{"formula": "NiTi2O5", "sg": "Cmcm", "case": "(001) surface, 9.8 Å film", "xc": "PBEsol", "net magnetic moment μ [Bohr magnetons per atom]": 0.25}
{"formula": "Mn5CoNi4", "sg": "#83", "xc": "PBEsol", "net magnetic moment μ [Bohr magnetons per atom]": 2.21}
{"formula": "MoZnInF6(11-20)", "sg": "#149", "case": "11.0 Å slab", "xc": "r2SCAN+rVV10", "net magnetic moment μ [Bohr magnetons per atom]": 0.33}
{"formula": "CaMnOS(100)", "sg": "#36", "case": "5.6 Å slab", "xc": "HSE06", "remark": "not the ground state", "net magnetic moment μ [Bohr magnetons per atom]": 1.25}